Formula & System & Theory & Remark & Core-level Sb 3d5/2 binding-energy shift (relative to Sb bonded to 3 N in gaseous Sb(NMe2)3) [eV] \\
\hline
low-cristobalite SiO$_{2}$ (101) facet terminated by single silanols at 4.9/nm² & Sb atom (in C2H6NSb; bonded to N, and to O of the surface) of the adsorbed product of the step O-Sb(NMe2)2* + H → O-Sb(NMe2)* + HNMe2 (earlier: Sb(NMe2)3 binds at O-H and loses NMe2 as HNMe2), coverage 0.61 per nm² & PBEsol ΔSCF on r2SCAN+rVV10 geometries & not checked against measurements; the product may have lower forms; less sure, as electrons probably drifted into a level that the hole pulls down; about the mean of a spin-split line & 0.36 \\